Simulation summary

When Cr<sub>2</sub>Co<sub>2</sub>Ni<sub>3</sub>Pt (#69) is calculated with r2SCAN (remark: doubtful), the transverse acoustic velocity v<sub>T</sub> in polycrystalline form is 2.628 km s⁻¹ and the Debye temperature (elastic) is 382.8 K.